{"formula": "C₂H₅N₇O₄", "sg": "No. 14", "case": "P = 0.5 GPa", "xc": "DFT (LDA)", "calculated E_gap [eV]": 2.24}
{"formula": "Al6Si5", "sg": "R-3c", "xc": "DFT-PBEsol", "atomic volume [Å³ per atom]": 19.0}
{"formula": "CrV₂MoO₆", "sg": "No. 146", "xc": "DFT (r2SCAN)", "remark": "doubtful", "total magnetic moment per atom [μB/atom]": 0.14}
{"formula": "CsBi₂NbSe₆", "sg": "No. 12", "xc": "SevenNet-l3i5 (machine-learned potential)", "remark": "doubtful: it relaxed to a cell whose proportions differ from the given one's by over 8%", "atomic volume [Å³ per atom]": 35.8}